{"formula": "Cd2SeTe", "sg": "Pmc21", "xc": "SCAN", "theoretical minimum direct band gap [eV]": 0.926}